Compound  Functional  Calculated density [g/cm³]  Signed distance to the hull of all other phases (positive above) [meV per atom]  E<sub>coh</sub> per atom [eV per atom]
high-pressure lithium cobalt phosphate  GGA-PBE  3.77  42  5.07